When Gd1 Pd2 Si2 (I4/mmm) (uniaxially strained by -3% along [001]) is calculated with PBEsol+SOC, the calculated energy gap is 0.00 eV.

When C1 S2 (P4₂/mnm) is calculated with PBEsol0, the calculated energy gap is 4.78 eV.